First-principles data

HSEsol predicts that substitutional Li on the Mg site in rock-salt magnesium oxide (lowest-energy configuration for each charge state) (remark: not checked against measurements) has a relaxation volume (charge +1, Fermi level at the valence band top) of 1.3 Å³ and a relaxation volume (charge +1, Fermi level at the conduction band bottom) of 11.4 Å³.
PBEsol (partly with r2SCAN force constants) + T-matrix and Boltzmann transport predicts that an interstitial Al atom in wurtzite gallium nitride (direction-averaged, q = +3, n_def = 1e20 cm⁻³, carrier-phonon scattering not included) (remark: the same calculation in r2SCAN missed its lab check on dopants that give free carriers; the defect's scattering is probably a little low) has a reduction of the lattice thermal conductivity at 300 K of 68 % and an added thermal resistivity at 300 K of 9.3 m K/kW.
ωB97M-V//ωB97X-D3(BJ) gives gaseous TeCl(OiPr) (name: chloro(isopropoxo)tellurium) a Te 5p share of the orbital emptied by vertical ionization of 81 %, a Cl 3p share of the orbital emptied by vertical ionization of 11 %, a O 2p share of the orbital emptied by vertical ionization of 5 % and a root-mean-square radius of the orbital emptied by vertical ionization of 1.8 Å.
HSE06-D3(BJ)//r2SCAN+rVV10 with a ωB97M-V cluster correction gives the etch step (*N)2(*NH)Si(OH) + HF(g) + H2O(g) → (*N)2SiF(OH)···*NH2 + H2O(g) (HF adding across the Si-N back bond (to *NH), with H2O as the proton's relay) on β-Si3N4(0001) with a mixed termination of 6.0 NH2 nm⁻² and 6.0 NH nm⁻² (supercell cross-section 1.50 nm²) (remark: not checked against measurements) a co-adsorption energy of both molecules before reaction (negative if bound) of -1.17 eV, a reaction energy (from the separated reactants to the separated products) of 0.70 eV and a reaction energy (from the separated reactants to the adsorbed products, before desorption) of 0.03 eV.
r2SCAN+rVV10 predicts that a free-standing (01-12) film of 8 cation layers cut from α (corundum, R-3c) Al2O3 (indexed on a 4.8 × 4.8 × 13.0 Å cell, with 1 HCl taken up on each face per 24 Å² cell) (remark: not checked against measurements; sensitive to the arrangement of H; the k-mesh can miss a band edge) has an ionisation energy (mean of both faces) of 8.44 eV, an electron affinity (mean of both faces) of 2.84 eV and a calculated band gap (counting any surface states) of 5.60 eV.
r2SCAN+rVV10//rev-vdW-DF2 gives the reaction CC(O)CHC(C)O* → CC(O)CHCO* + C* on Rh(211) (remark: not checked against measurements; the slab's lower magnetic state isn't used) a reaction energy (each species adsorbed separately) of -0.12 eV.
r2SCAN+rVV10 predicts that the band of the C-H stretch of CH2 bonded to two C (mixed with the antisymmetric C-H stretch of CH2 bonded to C and Si; one mode per cell) at the reacting site after the step Si-H* + Si(nPr)Cl3 → Si-Si(nPr)Cl2* + HCl on 2×1-reconstructed (100) face of silicon with one hydrogen atom chemisorbed on every dimer atom (supercell cross-section 1.2 nm²) (remark: the product may have lower forms) has a harmonic wavenumber of 3030 cm-1, an anharmonic wavenumber (Morse estimate) of 2900 cm-1 and a harmonic wavenumber with D in place of H of 2243 cm-1.
r2SCAN predicts that H interstitial in low-density amorphous InGaZnO4 (5.24 g/cm³) (in charge state -1, bonded as H–O(Ga)(In)2 with O–Ga 1.93 Å and O–In 2.09, 2.61 Å, next O 1.59 Å from H) (remark: a learned potential made the glass; this method's wavenumbers just missed their lab check) has a harmonic O-H stretch wavenumber of 2798 cm-1, a O-H bond length of 1.011 Å and a Bader charge of H of 0.64 e.
HSE06 (partly with r2SCAN force constants) + T-matrix and Boltzmann transport predicts that substitutional F on the N site in cubic boron nitride (charge state 0, 1×10²⁰ defects per cm³) (remark: the same calculation in r2SCAN missed its lab check; from a small supercell, whose images affect the defect strongly; rough, as a distortion around the defect is nearly unstable) has a lattice thermal conductivity at 300 K (with only the defect's mass change) of 849 W/(m K) and a lattice thermal conductivity at 300 K (with only the defect's force-constant change) of 335 W/(m K).
r2SCAN gives Cl trapped at a vacancy in palladium (Fm-3m, cubic) (Cl in 12-fold Pd coordination) (remark: run without spin, though r2SCAN would give the crystal moments) a vibrational energy ħω of Cl in the fixed host (lowest of three modes) of 11 meV, a vibrational energy ħω of Cl in the fixed host (middle of three modes) of 12 meV and a vibrational energy ħω of Cl in the fixed host (highest of three modes) of 20 meV.
DD-RSH-CAM predicts that substitutional Si on the In site in zinc-blende indium phosphide (remark: this method missed its lab check) has a highest stable charge of 1 e and a lowest stable charge of 0.00 e.
r2SCAN-D4/SMD//B3LYP-D4 predicts that the process Cl2 + SiH2(SiH3)2 → SiH3Cl + SiH2Cl(SiH3) in the aqueous phase (solutes in molecular (undissociated) form, 1 M in pure water, implicit solvation only) (remark: checked against only a few measurements) has a Gibbs energy of reaction at 25 °C of -347.9 kJ/mol.
r2SCAN + a Boltzmann size-effect model predicts that Re3N (P-6m2) ((0001) top surface, current in that plane and perpendicular to [11-20], single crystal with fully diffuse surfaces) (remark: not checked against measurements; its bulk resistivity comes from a calculation that missed its lab check) has a square-wire resistivity at 295 K (5 nm wide) of 34.0 μΩ cm, a square-wire resistivity at 295 K (10 nm wide) of 25.1 μΩ cm and a square-wire resistivity at 295 K (20 nm wide) of 20.7 μΩ cm.
PW6B95-D3(BJ)//ωB97X-D3(BJ) predicts that a gas-phase intermediate on the protolysis route from NbCl5 + N2H4 to Nb(NH2NH)Cl4 + HCl (singlet spin state, no reacting bonds other than H–N (old) and Nb–N (new)) (remark: not checked against measurements) has an enthalpy at 298 K relative to the separated reactants of -24.4 kJ/mol.
PBE0-D3(BJ) on r2SCAN+rVV10 geometries predicts that one HF molecule in porous carbon-doped oxide (SiCOH) with a methyl-to-silicon ratio of 2:3 (Si27C18O45H54 supercell) (min.-energy site, 1 cell, d(center–nearest atom) = 2.62 Å in pristine glass, min. contact d(H···O) = 1.66 Å) (remark: not checked against measurements; the glass is a bond-switching model) has a solution energy (from the free gas, negative if bound) of -0.45 eV.
r2SCAN gives ruthenium (P63/mmc, hexagonal) (compression ∥ [10-10], all other σ_ij = 0) a lowest phonon frequency (over a small supercell's wavevectors without the translations, negative if imaginary, at 8% compressive strain) of 2.92 THz and a lowest phonon frequency (over a small supercell's wavevectors without the translations, negative if imaginary, at 10% compressive strain) of 0.53 THz.
RPBE-D3//r2SCAN+rVV10 predicts that thiophene adsorbed on amorphous SiO2 with 4.1 OH per nm² (molecular adsorption, coverage 0.69 nm⁻²) (remark: the same calculation in r2SCAN+rVV10 missed its lab check; one small patch, and a learned potential made the glass; the surface is metastable, as it has a lower form) has an adsorption energy (negative if bound) of -0.64 eV.
TASK on r2SCAN geometries gives 3C-SiC (space group F-43m) with 0.926% of the Si atoms replaced by N (4.5×10²⁰ cm⁻³) (neutral dopants in a periodic supercell, lattice constants fixed at the undoped r2SCAN values, 3m site symmetry, without SOC) (remark: not checked against measurements) a share of the conduction band edge on N of 1.5 % and a spin splitting of the conduction band edge (minority minus majority) of -0.031 eV.
ωB97M-V//PBE0-D3(BJ) predicts that the gas-phase reaction Al(CH3)ClI → Al(CH3)Cl + I (remark: not checked against measurements) has a reaction enthalpy at 298 K of 342.3 kJ/mol.
r2SCAN predicts that w-AlN:B with B at 4.17% of cation sites (ε = 0% (biaxial), (0001) film, Al46B2N48 SQS supercell, collective wurtzite-to-wurtzite inversion via the layered-hexagonal geometry) (remark: the same calculation in r2SCAN+rVV10 missed its lab check; real films switch at far lower fields) has an intrinsic coercive field from the path's steepest slope (forward) of 37.5 MV/cm and an intrinsic coercive field from the path's steepest slope (backward) of 37.5 MV/cm.
HSE06 ΔSCF predicts that a Si atom (bonded to 1 N at 1.82 Å and 3 Si at 2.35 to 2.43 Å; bonded to the added N; 5.0 Å into the Si from the interface) at N on Si's site with added H (charge 0; 3.5 Å into the Si from the interface) in a stack of Si(001)–SiO2 interface (remark: atoms' shifts narrowly missed their lab check; one small model of the interface; the frozen core made Si's shifts 12% too large in test molecules) has a core-level Si 2p binding-energy shift (relative to the mean line inside the Si without the defect) of 0.98 eV.
HSE06 on r2SCAN geometries predicts that an O atom (bonded to 2 Ga and 2 Zn; 3.18 Å from the defect) at an O vacancy (charge 0; the missing O was bonded to 1 In and 2 Ga; nearest metals In at 1.4 Å, Ga at 2.0 Å, Ga at 2.5 Å, Zn at 3.5 Å and Ga at 3.5 Å) in In-Ga-Zn oxide (amorphous, 2:3:1 metal atomic ratio) (remark: such values missed their lab check; a learned potential made the glass) has a quadrupole coupling C_Q of ¹⁷O of -2.39 MHz.
r2SCAN-D4//ωB97X-D3(BJ) gives gaseous Ir(acac)3 (name: tris(acetylacetonato)iridium) (remark: not checked against measurements; the ion is at best metastable) an adiabatic electron affinity of 0.15 eV and an anion vertical detachment energy of 0.40 eV.
rev-vdW-DF2 predicts that ZrCl4 adsorbed on the clean β-Mo2N(001) surface (molecular adsorption, coverage 0.69 nm⁻²) (remark: the same calculation in r2SCAN+rVV10 missed its lab check; the surface is metastable, as it has a lower form) has an adsorption energy (negative if bound) of -3.86 eV.
B2GP-PLYP-D3(BJ)//ωB97X-D3(BJ) predicts that the reaction MoO(NH2)(g) → MoO(g) + NH2(g) (remark: not checked against measurements) has a bond dissociation energy at 0 K of 4.07 eV.
r2SCAN+rVV10 with PBEsol's Born charges and ε∞ predicts that rutile-phase TiO2 containing 2 Ga in place of Ti and 1 vacant O site per 12 formula units (lowest arrangement found, stress-free, space group Pmm2, the ideal rutile cell's axes a ≤ b, single domain at 0 K and fixed strain) (remark: this method missed its lab check; a very soft mode makes the permittivity uncertain along one axis; functionals disagree over twofold along one direction; the cell is polar, so this may be a frozen ferroelectric's response; undoped rutile TiO2 comes out much too soft) has a mean static permittivity of 226, a static permittivity along a of 109, a static permittivity along b of 109 and a static permittivity along c of 462.
ωB97M-V//ωB97X-D3(BJ) gives gaseous GaMe2(CF3) (name: dimethyl(trifluoromethyl)gallium) a C 2p share of the orbital emptied by vertical ionization of 40 %, a F 2p share of the orbital emptied by vertical ionization of 27 %, a Ga 4p share of the orbital emptied by vertical ionization of 13 %, a C 2s share of the orbital emptied by vertical ionization of 11 %, a share of the orbital emptied by vertical ionization that lies outside the free atoms' occupied shells of 4 % and a root-mean-square radius of the orbital emptied by vertical ionization of 2.0 Å.
DD-RSH-CAM gives interstitial C in alpha-As2Te3 (C2/m) (remark: a lower state may be missing; spin-orbit coupling matters here, and is left out; this method missed its lab check) a transition level above valence band (+1/0) of 0.44 eV and a transition level below conduction band (+1/0) of 0.16 eV.
DD-PBE0 predicts that oxygen vacancy in amorphous Ga–Zn–O (Ga:Zn = 2:1) (168-atom supercell, sample 8) (remark: a learned potential made the glass; not checked against measurements; corrected for the glass's own relaxation) has a transition level below conduction band (+2/0, between each charge's most stable site) of 1.04 eV.
RPBE//rev-vdW-DF2 gives PF3* on N-precovered Mo(110), 4.6 N nm⁻² (cell cross-section 1.75 nm^2) (remark: the same calculation in rev-vdW-DF2 missed its lab check on clean surfaces; the search may have missed a lower arrangement of the layer; the clean surface's cell may differ in width) a change in adsorption energy from the clean surface (positive if weaker) of -0.12 eV.
scalar-relativistic r2SCAN predicts that the cadmium–antimony neutral-atom pair in isolation (lowest state found, φ defined by V(r) = (Z_1Z_2e²/4πε_0r)φ(r)) (remark: not checked against measurements) has a screening function (2.4 Å apart) of 2.9e-05, a screening function (2.6 Å apart) of -9.52e-06 and a screening function (2.8 Å apart) of -2.57e-05.
DD-PBE0 gives interstitial H in amorphous In-Ga-Zn-O with an In:Ga:Zn atomic ratio of 3:1:1 (168-atom supercell, sample 8) (remark: a learned potential made the glass; not checked against measurements) a transition level below conduction band (+1/-1, between each charge's most stable site, counting only the hydride at -1) of -0.95 eV and a transition level below conduction band (+1/-1, between each charge's most stable site) of -0.61 eV.